Within r2SCAN+rVV10, a near-interface O dangling-bond defect (O bonded to two Al) with additional H in a-Al2O3/monolayer WSe2 (1.5 Å into the a-Al2O3 from interface 1) (remark: one site in one model; includes a wider rearrangement of the stack; a lower structure may be missing; not checked against measurements) is found to have a binding energy with respect to atomic H (positive = exothermic binding), q = 0 → 0 of 5.20 eV.
Manganese on the germanium site (Mn_Ge) in tetragonal GeO2 (charge -1, spin 2, about D2h symmetry, nucleus: Ge with 6 O at 1.87 to 1.93 Å, 3.41 Å from the atom with the most spin, mean of 4 alike) was studied in PBEsol on HSE06 geometries (remark: the isotropic part lacks core polarization), where its isotropic ⁷³Ge hyperfine constant equals -1.32 MHz and its anisotropic ⁷³Ge hyperfine coupling constant b (A∥ = a + 2b) equals -0.09 MHz.
Within DFT (r2SCAN), a defect pair of a vacancy on the oxygen sublattice and fluorine on the oxygen site (V_O–F_O) in cubic Sc2O3 (charge -3, atom: Sc with 4 O at 2.06 to 2.19 Å and 1 F at 2.53 Å, 2.0 Å from the defect) (remark: leaves out electrons in basins with no nucleus) is found to have a QTAIM atomic charge of Sc in the ground state of 1.36 e and a change in Sc Bader charge relative to the perfect crystal of -0.71 e.
the splitting of surface-bound O3 into surface-bound O2 and O on the rhodium (211) surface already carrying 1.7 cyclopentadienyl ligands per square nanometer (supercell area of 1.78 nm²) was studied in rev-vdW-DF2 (remark: this method missed its lab check on clean surfaces' barriers; an adsorbed state may be short-lived; it may split as it lands; the search may have missed a lower arrangement of the layer; no saddle was found on the path), where its energy barrier of the proposed pathway from the adsorbed reactant equals 0.00 eV.